We ran BEEF-vdW on rev-vdW-DF2 geometries on an ordered monolayer of the carboxylic acid C7H6O2 (R-COOH → RCOO* + H*, R = phenyl, H* on a surface anion) on HfO<sub>2</sub>(001) (monoclinic, clean surface) (2.53 molecules per nm², 2 per cell) (remark: this kind of calculation missed its lab check; such changes were mostly too negative; includes a rearrangement of the surface) and found that its change in work function on coating (the step in the vacuum level, with no band bending) is -1.96 eV.
When C<sub>2</sub>H<sub>2</sub> on amorphous Al<sub>2</sub>O<sub>3</sub> with 7.2 OH/nm² (coverage 0.90 per nm², reacted: C2H3O (with OH from the surface, on Al)) is calculated with r²SCAN+rVV10 (remark: not checked against measurements; one small patch, and a learned potential made the glass; the surface is metastable, as it has a lower form; other products may be lower), the reactive adsorption energy from the gas (negative if exothermic) is -0.80 eV.
We ran detailed balance with unit sticking on optB88-vdW//rev-vdW-DF2 on RhH(PF<sub>3</sub>)<sub>4</sub>* on the Si-terminated RhSi(011) surface (MnP structure type, axes b < a < c) (remark: the same calculation in rev-vdW-DF2 missed its lab check on binding energies) and found that its log10 of the desorption rate constant in s⁻¹ (200 °C) is 8.8, its log10 of the desorption rate constant in s⁻¹ (300 °C) is 10.3 and its log10 of the desorption rate constant in s⁻¹ (400 °C) is 11.3.
When one impact of a neutral 25 eV He atom on bare (100) face of W (incident along the normal, on a line that passes 1.19 Å from W at the top and 1.11 Å from W 1.5 Å below the top, slab at 0 K) is calculated with r²SCAN molecular dynamics (remark: one trajectory, not a mean), the greatest depth of the He (below the host's highest atom, negative above it) is 0.70 Å, the closest approach of the projectile to any W atom is 1.05 Å and the greatest recoil energy of any of the slab's W atoms is 1.35 eV.
We ran r²SCAN+rVV10 on H2O2 adsorbed on bare Si0.5Ge0.5(100), with buckled dimers (p(2×2)) (coverage 0.82 per nm², reacted: split into OH (on Ge and Si) and OH (on Si), 1 O-O bond opened) (remark: this method missed its lab check; one random arrangement of the alloy; other products may be lower) and found that its reactive adsorption energy from the gas (negative if exothermic) is -6.22 eV.
When the reaction [C5HF6O2]* + HfCl4 → Cl* + [C5HF6O2]HfCl3 at a full inhibitor layer of hexafluoroacetylacetone (enol) (bound by Hhfac + NH2* → C5HO2F6* + NH3; 1.7 per nm²) on a-Si<sub>3</sub>N<sub>4</sub> with 4.3 NH<sub>2</sub>/nm² and 4.3 NH/nm² (1.16 nm² cell) is calculated with optB88-vdW//r²SCAN+rVV10 (remark: not checked against measurements; its edge-sharing tetrahedra may be unusually reactive; one patch of a glass that a learned potential made; the slab has a lower form), the transition-state energy (relative to the separated reactants) is 0.74 eV, the activation barrier (from the adsorbed state) is 1.57 eV, the reaction energy (from the separated reactants to the adsorbed products) is -0.91 eV and the reaction energy (from the separated reactants to the separated products) is 0.13 eV.
When the reaction Hacac → acac* + H* (by O-H scission; Hacac = acetylacetone (enol)) on amorphous TiO<sub>2</sub> with 4.1×10¹⁴ OH/cm² (1.46 nm² cell) is calculated with ωB97M-V//r²SCAN+rVV10 (remark: not checked against measurements; one patch of a glass that a learned potential made), the reaction energy (from the separated reactants to the adsorbed products) is -1.33 eV.
We ran rev-vdW-DF2//r²SCAN+rVV10 on N<sub>2</sub> adsorbate on a free graphene layer (coverage 0.77 per nm², intact) and found that its adsorption energy (negative if bound) is -0.11 eV.
When the gas-phase dissociative ionization e⁻ + ZrCp2Me → ZrCpMe + Cp⁺ + 2 e⁻ is calculated with ωB97M-V//ωB97X-D3(BJ) (remark: not checked against measurements), the thermochemical threshold energy at 0 K is 13.09 eV.
When tetrakis(dimethylamido)molybdenum adsorbed on a full inhibitor layer of aniline (bound by aniline → C6H6N* + ½ H2; 4.5 per nm²) on bare TiN(100) (1.78 nm² cell) is calculated with r²SCAN+rVV10 (remark: its electronic state is in doubt), the shortest distance from the molecule's H to an inhibitor's H is 2.08 Å, the height of the precursor's Mo above the undisturbed layer's top heavy atom is 3.9 Å and the net Bader charge of the adsorbed molecule is 0.30 e.
We ran DFT (r2SCAN) on a Ga atom (bonded to 4 O; 2.42 Å from the defect) at interstitial H (charge -1; as a hydroxyl; nearest metals Ga at 2.4 Å, In at 2.5 Å, Zn at 2.5 Å, In at 2.8 Å and In at 2.8 Å) in InGaZnO<sub>4</sub> (amorphous, quench rate = 270 K/ps) (remark: not checked against measurements; a learned potential made the glass; metals trap two of the electrons, and in HSE06 such forms are almost never as stable as charge +1; includes a lasting rearrangement of the glass; without the cell's charged background, about 0.2 eV higher per unit of positive charge; with the core hole its sign may differ) and found that its initial-state Ga 1s binding-energy shift (relative to its element's mean in the defect-free film) is 0.05 eV and its initial-state Ga 1s binding-energy shift (relative to the same atom without the defect) is -0.18 eV.
When the reaction Al(CH3CH(CH2)CH3)2(iPr-amd)* → Al(CH3CH(CH2)CH3)2* + iPr-amd* on Al-terminated θ-CuAl2(001) (iPr-amd: N,N'-diisopropylacetamidinate) is calculated with optB88-vdW//rev-vdW-DF2 (remark: the same calculation in rev-vdW-DF2 missed its lab check), the activation barrier from the adsorbed reactant is 0.35 eV and the energy of the transition state relative to the gas-phase reactant is -0.98 eV.
We ran LDA on PBEsol geometries on a random distribution of Ni on the Si sublattice of cubic NiSi<sub>2</sub> (nickel disilicide) (Fm-3m, no. 225) (12.1 per 100 lattice sites, or 18% of the Si sites) and found that its density of states at the Fermi level is 0.40 states/(eV atom).
When cyclo[CCHCHCHCH](ads) on Rh(111) is calculated with rev-vdW-DF2, the net Bader charge on the adsorbate is -0.29 e, the work function change on adsorption (one adsorbate per 1.01 nm²) is -0.71 eV and the highest harmonic wavenumber of the adsorbate is 3109 cm-1.
We ran hybrid DFT (HSE06) on a substitutional arsenic impurity at the aluminum site in wurtzite aluminium nitride (P6<sub>3</sub>mc, no. 186) (charge -2, As relaxed off the site) (remark: from a small supercell, whose images affect the defect strongly) and found that its distance from As to N (the 2 nearest N among the neighbors of As and of its starting site) is 1.98 Å, its stretching force constant between As and N (the 2 nearest N among the neighbors of As and of its starting site) is 9.1 eV/Å², its distance from As to N (the 3rd nearest N among the neighbors of As and of its starting site) is 2.52 Å, its stretching force constant between As and N (the 3rd nearest N among the neighbors of As and of its starting site) is 1.2 eV/Å², its distance from As to N (the 4th nearest N among the neighbors of As and of its starting site) is 2.83 Å and its stretching force constant between As and N (the 4th nearest N among the neighbors of As and of its starting site) is 2.5 eV/Å².
We ran hybrid DFT (HSE06) on In<sub>0.5</sub>Ga<sub>0.5</sub>P coherently strained to GaAs(001) (interface 2) (remark: the alloy is an ordered stand-in; this method missed its lab check) and found that its valence band offset (VBM of GaAs less that of In0.5Ga0.5P) is 0.36 eV.